With harmonic transition-state theory on r2SCAN+rVV10//rev-vdW-DF2, we obtain for *CHC(O)CHCO → *CC(O)CHCO + *H over Ru(10-11) (remark: the same calculation in rev-vdW-DF2 missed its lab check on barriers) a log10 of the forward rate constant in s⁻¹ (200 °C) of 9.4, a log10 of the forward rate constant in s⁻¹ (300 °C) of 10.1, a log10 of the forward rate constant in s⁻¹ (400 °C) of 10.7 and a log10 of the backward rate constant in s⁻¹ (300 °C, per site at unit coverages) of 4.7.
Calculations on the reaction Mo(PhMe)2* + O* → Mo(PhMe)* + cyclo[C(CH3)(O)CHCHCHCHCH]* on Mo(110) with harmonic transition-state theory on RPBE//rev-vdW-DF2 (remark: the path may rise further; only an estimate, as no saddle converged) yield a log10 of the forward rate constant in s⁻¹ (200 °C, per site at unit coverages) of 1.1, a log10 of the forward rate constant in s⁻¹ (300 °C, per site at unit coverages) of 2.9, a log10 of the forward rate constant in s⁻¹ (400 °C, per site at unit coverages) of 4.2 and a log10 of the backward rate constant in s⁻¹ (300 °C, per site at unit coverages) of -0.1.